Calculated properties

At the DFT (r2SCAN) level, a vanadium atom occupying a titanium lattice site in YTi2Co3 in #123 (1 in 8) shows a cell length a of 3.074 angstrom, a c lattice constant of 9.516 angstrom, a mean dopant–neighbour distance over the 8 closest atoms of 2.535 angstrom and a change in average atomic volume of 3.215 %.
At the rev-vdW-DF2 level, a neutral aluminum vacancy (V_Al) in Y3AuAl3Si2 in #157 (54-atom cell, from the pure elements) (remark: doubtful: it includes the strain energy of another functional's geometry) shows a ΔE_f of 0.89 eV.
At the DFT (PBEsol) level, neutral antisite carbon on the bismuth sublattice (C_Bi) in MgLa2CBi in #123 (40-atom cell, from the pure elements) (remark: doubtful) shows a ΔE_f of 4.84 eV.
At the LDA (VWN) level, Si substituting for Ga (site 3 of 8) in Ga8Se5S3 in P3m1 (12.5% Si) (remark: doubtful) shows a calculated largest gap near E_F of 0.267 eV.
At the DFT (PBEsol) level, a strontium atom occupying an yttrium lattice site (Sr_Y) in tetragonal YSi2 (1 in 10) shows a cell length a of 3.956 angstrom, a c lattice constant of 14.54 angstrom, a mean dopant–neighbour distance over the 12 closest atoms of 3.113 angstrom and a change in average atomic volume of 1.433 %.
At the PET-OMat-S (machine-learned potential) level, TaW2Mo in P4mm shows a bulk modulus B_0 of 259 GPa.
As measured, undoped Cu2ZnGeS4 (stannite, I-42m) has a band gap of 2.25 eV (300 K, direct). At the hybrid DFT (HSE06) level, a vanadium atom occupying a zinc lattice site in stannite Cu2ZnGeS4 in #121 (1 in 4) (remark: doubtful: the moment doesn't fit the electron count, so bands are partly filled on this k-mesh) shows a calculated largest gap near E_F of 0.751 eV, a calculated gap between the highest occupied and lowest unoccupied levels of 0.000 eV, a M_tot per cell of 1.25 μ_B and a largest atomic spin magnetic moment of 1.597 μ_B.
At the DFT (PBEsol) level, a chlorine atom occupying a sulfur lattice site (Cl_S) (next to 3 Sn) in ZrSn3S4Se4 in #12 (1 in 8) shows an energy of substitution of -0.89 eV.